compound  system  functional  remark  result
amorphous SiCN:H dielectric whose H atomic fraction is 39% (represented by Si36N22C28H54)  one H2 molecule  transition-state theory on r²SCAN on r²SCAN+rVV10 geometries  not checked against measurements; the glass is a bond-switching model; uncertain by an order of magnitude or more; a real film may be far more permeable; in some cells what the saddle joins is unconfirmed, or the top is approximate, as no saddle converged  log10 of the permeability in mol/(m s Pa) (dilute gas, 25 °C, median over 5 cells) -17.6; log10 of the permeability in mol/(m s Pa) (dilute gas, 200 °C, median over 5 cells) -15.7; log10 of the permeability in mol/(m s Pa) (dilute gas, 400 °C, median over 5 cells) -14.8
amorphous SiO2 network  one H2O molecule  transition-state theory on PBE0-D3(BJ) on r²SCAN+rVV10 geometries  the same calculation in r2SCAN+rVV10 missed its lab check on average over such films; a learned potential made the glass; uncertain by an order of magnitude or more; a real film may be far more permeable; in some cells what the saddle joins is unconfirmed, or the barrier is only a lower bound for its path, or the gas only turns or shifts at the saddle, or one of the path's saddles is unconfirmed, so the barrier may be too low, or the top is approximate, as no saddle converged, or a lower path may be missing  log10 of the permeability in mol/(m s Pa) (dilute gas, 200 °C, median over 5 cells) -18.4; log10 of the permeability in mol/(m s Pa) (dilute gas, 400 °C, median over 5 cells) -17.4; log10 of the permeability in mol/(m s Pa) (dilute gas, 900 °C, median over 5 cells) -16.2
amorphous Al2SiO5 network  one Ar atom, single-cell bottleneck in a ring containing 4 aluminum, 2 silicon and 6 oxygen atoms, center-to-nearest-atom distance 1.96 Å in the pristine glass, closest approach 2.55 Å between Ar and O  transition-state theory on r²SCAN+rVV10  not checked against measurements; a learned potential made the glass; bonds of the glass change; uncertain by an order of magnitude or more; a real film may be far more permeable  log10 of the permeability in mol/(m s Pa) (that cell's, dilute gas, 25 °C) -60.2; log10 of the permeability in mol/(m s Pa) (that cell's, dilute gas, 200 °C) -43.1; log10 of the permeability in mol/(m s Pa) (that cell's, dilute gas, 400 °C) -34.5; log10 of the permeability in mol/(m s Pa) (that cell's, dilute gas, 900 °C) -25.7
amorphous SiCN:H dielectric whose H atomic fraction is 21% (represented by Si46N32C26H28)  one He atom  transition-state theory on r²SCAN on r²SCAN+rVV10 geometries  not checked against measurements; the glass is a bond-switching model; uncertain by an order of magnitude or more; a real film may be far more permeable  log10 of the permeability in mol/(m s Pa) (dilute gas, 25 °C, median over 5 cells) -25.3; log10 of the permeability in mol/(m s Pa) (dilute gas, 200 °C, median over 5 cells) -20.9; log10 of the permeability in mol/(m s Pa) (dilute gas, 400 °C, median over 5 cells) -18.6